Calculated properties

r²SCAN predicts that Ba2LaHfO6 (C2/m) has a single-crystal elastic constant C46 of -8.3 GPa.
r²SCAN predicts that Pt2La3 (R-3) has a single-crystal elastic constant C15 of 0.8 GPa.
r²SCAN predicts that Al8Y3La (P3m1) has a single-crystal elastic constant C11 of 165 GPa, a single-crystal elastic constant C12 of 37.8 GPa, a single-crystal elastic constant C13 of 45.5 GPa, a single-crystal elastic constant C33 of 131 GPa, a single-crystal elastic constant C44 of 64.3 GPa and a single-crystal elastic constant C14 of 0.1 GPa.
r2SCAN+U predicts that VSe2O6 (P21/c) has a single-crystal elastic constant C46 of 9.5 GPa.
r²SCAN gives Ba7AgB6O18 (P-1) a single-crystal elastic constant C11 of 92.8 GPa, a single-crystal elastic constant C12 of 39.8 GPa, a single-crystal elastic constant C13 of 53.0 GPa, a single-crystal elastic constant C22 of 102 GPa, a single-crystal elastic constant C23 of 49.6 GPa and a single-crystal elastic constant C33 of 88.9 GPa.
r2SCAN+rVV10 gives C8H18Cl2Cu2S2 (P21/c) a single-crystal elastic constant C11 of 33.9 GPa, a single-crystal elastic constant C12 of 17.5 GPa, a single-crystal elastic constant C13 of 25.2 GPa, a single-crystal elastic constant C22 of 47.5 GPa, a single-crystal elastic constant C23 of 23.7 GPa and a single-crystal elastic constant C33 of 44.9 GPa.
r2SCAN+rVV10 gives NaH7S4O16 (P1) a single-crystal elastic constant C45 of 3.8 GPa, a single-crystal elastic constant C46 of -1.7 GPa and a single-crystal elastic constant C56 of -2.5 GPa.
r2SCAN+rVV10 gives C15H15NO2 (P-1) a single-crystal elastic constant C24 of 2.4 GPa, a single-crystal elastic constant C25 of 0.9 GPa, a single-crystal elastic constant C26 of 3.1 GPa, a single-crystal elastic constant C34 of 4.8 GPa, a single-crystal elastic constant C35 of 6.3 GPa and a single-crystal elastic constant C36 of 4.8 GPa.
r²SCAN predicts that Rh2La3Ge4 (C2/m) has a single-crystal elastic constant C46 of 3.2 GPa.
r²SCAN predicts that RuAgZn (P4/nmm) has a single-crystal elastic constant C11 of 294 GPa, a single-crystal elastic constant C12 of 69.1 GPa, a single-crystal elastic constant C13 of 114 GPa, a single-crystal elastic constant C33 of 168 GPa, a single-crystal elastic constant C44 of 67.2 GPa and a single-crystal elastic constant C66 of 64.1 GPa.
r²SCAN gives Sc5Ni4Si6 (Immm) a single-crystal elastic constant C11 of 240 GPa, a single-crystal elastic constant C12 of 92.8 GPa, a single-crystal elastic constant C13 of 65.5 GPa, a single-crystal elastic constant C22 of 259 GPa, a single-crystal elastic constant C23 of 81.3 GPa and a single-crystal elastic constant C33 of 227 GPa.
r2SCAN+rVV10 predicts that BiZnCa2Sb (Pmmn) has a single-crystal elastic constant C44 of 22.6 GPa, a single-crystal elastic constant C55 of 25.7 GPa and a single-crystal elastic constant C66 of 26.3 GPa.